Simulation summary

| crystal | theory | remark | result | measured |
|---|---|---|---|---|
| a-Ti0.8B0.2O1.9/GaN stack | r2SCAN with hybrid band edges | a learned potential made the glass; this method failed a lab check: barrier for electrons | conduction band step from GaN to Ti0.8B0.2O1.9 0.942 eV | - |
| β-Ga2O3(-201) with a TaCo3 overlayer | r2SCAN with HSE06 band edges | this method failed its lab check | n-SBH 0.45 eV; p-SBH 3.74 eV | - |
| a-Al0.9In0.1O1.5/GaN stack | r2SCAN with hybrid band edges | a learned potential made the glass; this method failed a lab check: barrier for electrons | conduction band step from GaN to Al0.9In0.1O1.5 1.62 eV | - |
| α-Ga2O3(0001) with a Fe overlayer | r2SCAN with HSE06 band edges | this method failed its lab check | n-SBH 0.90 eV | - |
| CdZnTe2(001) with a Cu overlayer | r2SCAN with HSE06 band edges | this method failed a lab check: a barrier's change between two contacts on one III–V crystal; this method failed a lab check: a barrier's change between two nitrides or other such compounds on Si or Ge | n-SBH 0.54 eV | - |
| AlTi4N3(0001) contact to BiCuS2(001) | r2SCAN+rVV10 with HSE06 band edges | this method failed a lab check: a barrier's change between two metals on one substrate | n-SBH -0.02 eV | - |
| Pd(111) in contact with SiO2(111) (α-cristobalite structure) | r2SCAN+rVV10 with HSE06 band edges | - | n-SBH 3.20 eV | Pd on SiO2 (amorphous): Schottky barrier for electrons = 4.2 eV (film) |
| Au(111) contact to Bi2Se3O10(110) | r2SCAN+rVV10 with HSE06 band edges | this method failed a lab check: a barrier's change between two metals on one substrate | n-SBH 1.47 eV | - |
| monolayer Bi2Se3 on ZrSiSe | r2SCAN+rVV10 with HSE06 band edges | this method failed a lab check: a barrier's change between two contacts, against spectra | n-SBH -0.533 eV | - |